- Al4C5Zr2 (space group No. 166), Bi replacing Al (site 1 of 2), 1 in 12: DFT (PBEsol) substitution energy 3.60 eV
- orthorhombic Rh3P2 (space group C222), sulfur-for-phosphorus substitution (S(P)), site fraction 1/12: r2SCAN+D3(BJ) substitution energy 0.57 eV
- Ba2AuGa3Al4 (space group P-4m2), Sr substituting for Ba, 1 in 8: SevenNet-0 (machine-learned potential) substitution energy 0.08 eV
- cubic MgCeNi4 (space group F-43m), calcium-for-magnesium substitution (Ca(Mg)), site fraction 1/8: r2SCAN meta-GGA (remark: doubtful: it includes the strain energy of another functional's geometry) substitution energy 0.71 eV
- rhombohedral Na2ScO6I (space group R-3), bromine-for-iodine substitution (Br(I)), site fraction 1/4: HSE06 hybrid DFT substitution energy 5.09 eV
- monoclinic Ga7P6As (space group Cm), germanium-for-phosphorus substitution (Ge(P)) (site 4 of 6), site fraction 1/12: r2SCAN+rVV10+SOC (remark: doubtful: it includes the strain energy of another functional's geometry) substitution energy 1.74 eV
- orthorhombic La2MnRh3Sb4 (space group C222), palladium-for-rhodium substitution (Pd(Rh)) (5-fold site), site fraction 1/9: r2SCAN meta-GGA substitution energy 0.14 eV
- monoclinic Ba2V3O9 (space group P21), tantalum-for-vanadium substitution (Ta(V)) (site 2 of 3), site fraction 1/6: HSE06 hybrid DFT substitution energy -0.46 eV